We ran r2SCAN + Boltzmann transport with a constant mean free path on MoAl12 (Im-3) (r2SCAN structure) (remark: not checked against measurements) and found that its transverse orbital magnetoresistance Δρ/ρ (averaged over three axes, with field times mean free path at 100 T nm) is 4.0 %, its transverse orbital magnetoresistance Δρ/ρ (averaged over three axes, with field times mean free path at 1000 T nm) is 100 %, its longitudinal orbital magnetoresistance Δρ/ρ (averaged over three axes, with field times mean free path at 100 T nm) is 2.3 % and its longitudinal orbital magnetoresistance Δρ/ρ (averaged over three axes, with field times mean free path at 1000 T nm) is 38 %.

We ran LAK + Boltzmann transport with a constant mean free path on TaRu (P4/mmm) (r2SCAN structure) (remark: not checked against measurements; the lattice has imaginary phonons at 295 K in one or more functionals) and found that its transverse orbital magnetoresistance Δρ/ρ (averaged over three axes, with field times mean free path at 100 T nm) is 0.40 %, its transverse orbital magnetoresistance Δρ/ρ (averaged over three axes, with field times mean free path at 1000 T nm) is 18 %, its longitudinal orbital magnetoresistance Δρ/ρ (averaged over three axes, with field times mean free path at 100 T nm) is 0.18 % and its longitudinal orbital magnetoresistance Δρ/ρ (averaged over three axes, with field times mean free path at 1000 T nm) is 6.9 %.

We ran LAK + Boltzmann transport with a constant mean free path on hexagonal In3Sr (P6_3/mmc) (r2SCAN structure) (remark: not checked against measurements) and found that its transverse orbital magnetoresistance Δρ/ρ (averaged over three axes, with field times mean free path at 100 T nm) is 3.3 %, its transverse orbital magnetoresistance Δρ/ρ (averaged over three axes, with field times mean free path at 1000 T nm) is 78 %, its longitudinal orbital magnetoresistance Δρ/ρ (averaged over three axes, with field times mean free path at 100 T nm) is 1.3 % and its longitudinal orbital magnetoresistance Δρ/ρ (averaged over three axes, with field times mean free path at 1000 T nm) is 23 %.

We ran r2SCAN + spin-orbit coupling + Boltzmann transport with a constant mean free path on Hf3As2 (Pnma) (r2SCAN structure, axes b < c < a) (remark: not checked against measurements) and found that its transverse orbital magnetoresistance Δρ/ρ (averaged over three axes, with field times mean free path at 100 T nm) is 2.7 %, its transverse orbital magnetoresistance Δρ/ρ (averaged over three axes, with field times mean free path at 1000 T nm) is 58 %, its longitudinal orbital magnetoresistance Δρ/ρ (averaged over three axes, with field times mean free path at 100 T nm) is 0.81 % and its longitudinal orbital magnetoresistance Δρ/ρ (averaged over three axes, with field times mean free path at 1000 T nm) is 13 %.

When cubic RuLu (Pm-3m) (r2SCAN structure) is calculated with r2SCAN + Boltzmann transport with a constant mean free path (remark: not checked against measurements), the transverse orbital magnetoresistance Δρ/ρ (averaged over three axes, with field times mean free path at 100 T nm) is 0.81 %, the transverse orbital magnetoresistance Δρ/ρ (averaged over three axes, with field times mean free path at 1000 T nm) is 21 %, the longitudinal orbital magnetoresistance Δρ/ρ (averaged over three axes, with field times mean free path at 100 T nm) is 0.37 % and the longitudinal orbital magnetoresistance Δρ/ρ (averaged over three axes, with field times mean free path at 1000 T nm) is 8.4 %.

When orthorhombic PbBa (Cmcm) (r2SCAN structure, axes c < a < b) is calculated with r2SCAN + spin-orbit coupling + Boltzmann transport with a constant mean free path (remark: not checked against measurements), the transverse orbital magnetoresistance Δρ/ρ (averaged over three axes, with field times mean free path at 100 T nm) is 1.4 %, the transverse orbital magnetoresistance Δρ/ρ (averaged over three axes, with field times mean free path at 1000 T nm) is 88 %, the longitudinal orbital magnetoresistance Δρ/ρ (averaged over three axes, with field times mean free path at 100 T nm) is 0.30 % and the longitudinal orbital magnetoresistance Δρ/ρ (averaged over three axes, with field times mean free path at 1000 T nm) is 7.4 %.

When cubic AlAu2Hf3 (Fd-3m) (r2SCAN structure) is calculated with PBEsol + Boltzmann transport with a constant mean free path (remark: not checked against measurements), the transverse orbital magnetoresistance Δρ/ρ (averaged over three axes, with field times mean free path at 100 T nm) is 6.3 %, the transverse orbital magnetoresistance Δρ/ρ (averaged over three axes, with field times mean free path at 1000 T nm) is 120 %, the longitudinal orbital magnetoresistance Δρ/ρ (averaged over three axes, with field times mean free path at 100 T nm) is 3.2 % and the longitudinal orbital magnetoresistance Δρ/ρ (averaged over three axes, with field times mean free path at 1000 T nm) is 32 %.

When rhombohedral Ag4SrSb2 (R-3m) (r2SCAN structure) is calculated with r2SCAN + spin-orbit coupling + Boltzmann transport with a constant mean free path (remark: not checked against measurements), the transverse orbital magnetoresistance Δρ/ρ (averaged over three axes, with field times mean free path at 100 T nm) is 1.6 %, the transverse orbital magnetoresistance Δρ/ρ (averaged over three axes, with field times mean free path at 1000 T nm) is 63 %, the longitudinal orbital magnetoresistance Δρ/ρ (averaged over three axes, with field times mean free path at 100 T nm) is 0.53 % and the longitudinal orbital magnetoresistance Δρ/ρ (averaged over three axes, with field times mean free path at 1000 T nm) is 17 %.

We ran LAK + Boltzmann transport with a constant mean free path on delafossite platinum cobaltate (r2SCAN structure) (remark: not checked against measurements) and found that its transverse orbital magnetoresistance Δρ/ρ (averaged over three axes, with field times mean free path at 100 T nm) is 0.21 %, its transverse orbital magnetoresistance Δρ/ρ (averaged over three axes, with field times mean free path at 1000 T nm) is 14 %, its longitudinal orbital magnetoresistance Δρ/ρ (averaged over three axes, with field times mean free path at 100 T nm) is 0.022 % and its longitudinal orbital magnetoresistance Δρ/ρ (averaged over three axes, with field times mean free path at 1000 T nm) is 0.30 %.

We ran r2SCAN + spin-orbit coupling + Boltzmann transport with a constant mean free path on rhombohedral Ir3ScSi7 (R-3c) (r2SCAN structure) (remark: not checked against measurements; its Fermi surface is small, so slight doping could change this greatly) and found that its transverse orbital magnetoresistance Δρ/ρ (averaged over three axes, with field times mean free path at 100 T nm) is 2.2 %, its transverse orbital magnetoresistance Δρ/ρ (averaged over three axes, with field times mean free path at 1000 T nm) is 160 %, its longitudinal orbital magnetoresistance Δρ/ρ (averaged over three axes, with field times mean free path at 100 T nm) is 0.40 % and its longitudinal orbital magnetoresistance Δρ/ρ (averaged over three axes, with field times mean free path at 1000 T nm) is 9.9 %.

We ran r2SCAN + Boltzmann transport with a constant mean free path on orthorhombic ReNbSi (Ima2) (r2SCAN structure, axes c < a < b) (remark: not checked against measurements) and found that its transverse orbital magnetoresistance Δρ/ρ (averaged over three axes, with field times mean free path at 100 T nm) is 2.0 %, its transverse orbital magnetoresistance Δρ/ρ (averaged over three axes, with field times mean free path at 1000 T nm) is 64 %, its longitudinal orbital magnetoresistance Δρ/ρ (averaged over three axes, with field times mean free path at 100 T nm) is 0.69 % and its longitudinal orbital magnetoresistance Δρ/ρ (averaged over three axes, with field times mean free path at 1000 T nm) is 15 %.

When B19 WIr (Pmma) (r2SCAN structure, axes b < a < c) is calculated with PBEsol + Boltzmann transport with a constant mean free path (remark: not checked against measurements), the transverse orbital magnetoresistance Δρ/ρ (averaged over three axes, with field times mean free path at 100 T nm) is 0.87 %, the transverse orbital magnetoresistance Δρ/ρ (averaged over three axes, with field times mean free path at 1000 T nm) is 22 %, the longitudinal orbital magnetoresistance Δρ/ρ (averaged over three axes, with field times mean free path at 100 T nm) is 0.27 % and the longitudinal orbital magnetoresistance Δρ/ρ (averaged over three axes, with field times mean free path at 1000 T nm) is 5.5 %.